At the DFT-LDA level, ZrCu [Pm3̄m, #221] (-1.5% biaxial strain in the (001) plane) (remark: doubtful) shows an elastic strain energy of 0.072 meV per atom.
At the MACE-MPA-0 (machine-learned potential) level, Cr₂VTe₄ [C2/m, #12] (-2% biaxial strain in the (001) plane) shows an elastic strain energy of 6.085 meV per atom and an avg. in-plane stress (+ = tension) of -2.070 GPa.
According to rigid-ion Morse (force field), ordered Ba₀.₅Sr₀.₅ZrO₃ [Amm2, #38] (+1.2% uniaxial strain along [001]) (remark: doubtful) has an elastic strain energy of 1.481 meV per atom and a longitudinal stress in uniaxial tension (+) or compression (−) of 2.714 GPa.
According to MACE-MPA-0 (machine-learned potential), MgInAlO₄ [R3m, #160] (+0.8% biaxial strain in the (0001) plane) has an elastic strain energy of 1.220 meV per atom and an avg. in-plane stress (+ = tension) of 2.088 GPa.